Formula & System & Theory & Remark & Result \\
\hline
a shorted capacitor of wurtzite Al0.75Sc0.25N (0001) between Co(0001) electrodes & 8 cation planes thick, ordered alloy with zigzag chains of the rarer cation, hcp Co strained to fit the film, abrupt single-domain model, planes counted from the interface that the polarization points away from & r²SCAN+rVV10 & not checked against measurements; an electrode reconstructed & layer-projected DOS at the Fermi energy, cation layer 7 0.0059 per eV per cation; layer-projected DOS at the Fermi energy, cation layer 8 0.027 per eV per cation \\
hydroxylated α-cristobalite SiO2(101) (single silanols, 4.9 OH/nm²) & C atom (in a molecule with no bond to the surface; bonded to 3 H and Si; one of 3 alike) of intact adsorbed SiMe3(OEt), coverage = 0.61/nm2 & PBEsol ΔSCF on r²SCAN+rVV10 geometries & not checked against measurements & core-level C 1s binding-energy shift (relative to C bonded to 3 H and Si in gaseous SiMe3(OEt)) -0.14 eV \\
rutile TiO2 supercell (8 formula units) containing 1 interstitial H plus 1 Al substituting for Ti & film orientation: (101), in-plane lattice: clamped to IrO2, space group: P1, configuration: lowest in energy found, axes: ideal rutile cell & r²SCAN+rVV10 & not checked against measurements; for one orientation of the dopants & length of lattice vector a 4.679 Å; unit cell parameter b 4.417 Å; cell parameter along the c axis 2.949 Å; formula unit volume Vfu 30.47 Å3; max. cell-angle deviation from 90° 0.7 deg \\
noncrystalline Al2O3 having OH at an areal density of 7.2 per nm², plus the surface species produced by Ru(dmbd)(CO)3 → Ru(dmbd)(CO)2* + CO & reaction Ru(dmbd)(CO)2* + H2 → RuH(CO)2(dmbd·H)*, 1.11 nm² supercell, gas pressure 10 Pa & transition-state theory on HSE06-D3(BJ)//r²SCAN+rVV10 & not checked against measurements; a higher saddle may lie on the way; an unconfirmed saddle; from a constrained structure, not a true saddle; one patch of a glass that a learned potential made; the product can fall back, so it assumes a further step that takes 1 s; the slab has a lower form & log10 of net reaction events per site per second at 150 °C, disregarding competing reactions -7.9; log10 of net reaction events per site per second at 250 °C, disregarding competing reactions -8.1; log10 of net reaction events per site per second at 350 °C, disregarding competing reactions -8.4; log10 of net reaction events per site per second at 450 °C, disregarding competing reactions -8.6 \\
β-Si3N4(0001) surface with 6.0 NH2 and 6.0 NH groups per nm² & F atom (bonded to Si of the surface; accepting an H bond from N) of reacted F2 (split into FH2N (with NH2 from the slab, with no bond to the surface) and F (on Si)), coverage = 0.67/nm2 & r²SCAN ΔSCF on r²SCAN+rVV10 geometries & its lab check passed, but had no case like this; other products may be lower & F 1s BE (vs. E_vac of the adsorbate-free surface, one-point calibration to experiment) 689.93 eV \\
Ru (0001), bare & reaction Ru(EtCp)2 → C14H17Ru* + H* (by C-H scission; Ru(EtCp)2 = bis(ethylcyclopentadienyl)ruthenium) at a full inhibitor layer of hexanethiol (bound by HexSH → C6H13S* + ½ H2; 5.7 per nm²), less one molecule per cell,, 1.57 nm² supercell, gas pressure 10 Pa & transition-state theory on optB88-vdW//r²SCAN+rVV10 & not checked against measurements; with estimated vibrations & Arrhenius activation energy of the reaction from the adsorbed state at 250 °C 1.49 eV; common logarithm of the forward reaction rate coefficient (per second, from the adsorbed state) at 250 °C -1.5; log kb (base 10, backward reaction, s⁻¹) at 250 °C 5.7; log10 γ (γ = reaction probability per collision) at 250 °C -13.6 \\
loss of Br⁻ from COBr2 on gas-phase electron attachment to leave neutral COBr & - & r²SCAN-D4//ωB97X-D3(BJ) & not checked against measurements & minimum energy thermochemically required for the reaction at 0 K -0.82 eV \\
conversion of aqueous [Cu(C3H4N2)(H2O)4]²⁺ to [Cu(C3H4N2)2(H2O)4]²⁺ by uptake of one C3H4N2 & ligand, in any protonation state: imidazole & ωB97M-V/C-PCM//B3LYP-D4 with no outer waters & the same calculation in ωB97M-V/SMD missed its lab check & log10 of the association constant at 25 °C 7.3 \\